First-principles data

We ran r²SCAN+rVV10 on a film of Fm3̄m Li₂Te (111) on Pnma SnSe (100) and found that its ideal work of separation (W_sep) is 0.366 J m-2, its shortest interfacial contact distance is 2.77 Å and its interface dipole is -0.295 eV.
When a film of P6₃/mmc Co (0001) on Pnma PbCl₂ (001) is calculated with r²SCAN+rVV10 (remark: this method failed a lab check: work of separation), the ideal work of separation (W_sep) is 0.811 J m-2.
When a film of Pnma Sb₂Se₃ (100) on Pnma YCuS₂ (100) is calculated with r²SCAN+rVV10, the ideal work of separation (W_sep) is 0.270 J m-2, the shortest interfacial contact distance is 2.93 Å and the interface dipole is -0.372 eV.
When Fm-3m TaN(100) on Fm-3m NaF(100), fit 2 is calculated with r²SCAN+rVV10 (remark: this method failed a lab check: work of separation), the ideal work of separation (W_sep) is 0.525 J m-2.
When a film of Fm3̄m RbCl (100) on P4̄2₁m AgYTe₂ (100) is calculated with r²SCAN+rVV10, the ideal work of separation (W_sep) is 0.127 J m-2, the shortest interfacial contact distance is 3.62 Å and the interface dipole is -0.0779 eV.
We ran r²SCAN+rVV10 on a film of Fm3̄m SrS (100) on F4̄3m TmNiSb (100), lattice match 2 and found that its ideal work of separation (W_sep) is 1.52 J m-2, its shortest interfacial contact distance is 2.54 Å and its interface dipole is -1.79 eV.
When a film of Fm3̄m Ni (111) on R3̄c InF₃ (0001) is calculated with r²SCAN+rVV10 (remark: this method failed a lab check: work of separation), the ideal work of separation (W_sep) is 0.924 J m-2.
We ran r²SCAN+rVV10 on a film of P4₂/mnm SnO₂ (100) on P2/c MgWO₄ (010) and found that its ideal work of separation (W_sep) is 0.614 J m-2, its shortest interfacial contact distance is 2.05 Å and its interface dipole is 0.913 eV.
We ran r²SCAN+rVV10 on Im-3m Ta(110) on Fm-3m Pd(100), fit 4 and found that its ideal work of separation (W_sep) is 5.96 J m-2, its shortest interfacial contact distance is 2.58 Å and its work function difference (film minus the substrate) is -0.196 eV.
When a film of Im3̄m K (100) on Pm3̄m NdCd (100), lattice match 3 is calculated with r²SCAN+rVV10, the ideal work of separation (W_sep) is 0.867 J m-2, the shortest interfacial contact distance is 3.54 Å and the work function difference (film minus the substrate) is -1.84 eV.
We ran r²SCAN+rVV10 on a film of P3̄m1 MgI₂ (0001) on P3̄m1 La₂O₂S (0001) and found that its ideal work of separation (W_sep) is 0.310 J m-2, its shortest interfacial contact distance is 3.66 Å and its interface dipole is -0.262 eV.
When a film of Im3̄m Mo (110) on Pm3̄m K₃AuO (110) is calculated with r²SCAN+rVV10 (remark: this method failed a lab check: work of separation), the ideal work of separation (W_sep) is 0.496 J m-2.